DFT results

| compound | space group | case | method | E_vac − E_CBM [eV] |
|---|---|---|---|---|
| SnPtO4 | C2/m | sheet, 3 layers | HSE06+D3 | 4.79 |
| Cd2 Se1 Te1 | #31 | (100) slab, thickness t = 8.9 Å | DFT (r2SCAN) | 3.97 |
| S3 Sc2 | #70 | (010) slab, thickness t = 7.7 Å | DFT (r2SCAN) | 4.22 |
| Ca1 Hg1 P2 Sr1 | #36 | (110) slab, thickness t = 12.3 Å | r²SCAN+D4 | 2.13 |
| La3 N1 P1 Sb1 | #11 | (110) slab, thickness t = 11.5 Å | vdW-DF3-opt1 | 3.24 |
| Au3 O6 Tl1 | #12 | two-dimensional structure, 2L | r²SCAN+D3(BJ) | 5.12 |
| ZnTiO3 | P-1 | (110) surface, 11.7 Å film | TM | 2.99 |
| Ag2 Cr2 S6 Sb1 | #12 | (010) slab, thickness t = 16.1 Å | HISS | 4.38 |
| Zr2Se3Te | Cc | sheet, 2 layers | HISS+SOC | 5.03 |
| HfWO4 | I41md | (110) surface, 9.6 Å film | DFT (PBEsol) | 4.34 |
| Bi1 Sb1 Se1 Te2 | #166 | two-dimensional structure, 2L | MS0 | 4.59 |
| As2 Ba1 Cd1 Sr1 | #36 | (010) slab, thickness t = 8.7 Å | PBEsol+D3(BJ) | 1.43 |
| PtSe2Br2 | - | sheet | DFT (r2SCAN) | 5.39 |
| RbNaCdO2 | C2/c | (001) surface, 7.2 Å film | hybrid DFT (HSE06) | 1.83 |
| ThCr2Si2-type BaRu2As2 | #139 | (101) slab, thickness t = 3.9 Å | DFT (PBEsol) | 4.24 |
| F6 K1 Rb2 Rh1 | #225 | (110) slab, thickness t = 12.6 Å | r²SCAN+D3(BJ) | 2.39 |